Simulation summary

formula; symmetry; theory; result
Cu4P2Rb; R-3m; DFT-r2SCAN; "interband imaginary permittivity ε″ at 0.5 eV 8.2; interband imaginary permittivity ε″ at 0.75 eV 5.9; interband imaginary permittivity ε″ at 1 eV 2.6; interband imaginary permittivity ε″ at 1.25 eV 1.1; interband imaginary permittivity ε″ at 1.5 eV 0.97; interband imaginary permittivity ε″ at 2 eV 6.7"
BaY2F8 (BYF); I-42m; DFT-HSE06; computed E_gap 9.2 eV